Computed values

We ran GGA-PBEsol on a neutral indium vacancy (V$_{\mathrm{In}}$) (site 2 of 2) in tetragonal Ag$_{15}$In$_{4}$Bi (space group P4/mmm, #123) (40-atom cell, from the pure elements) and found that its formation enthalpy is 1.09 eV.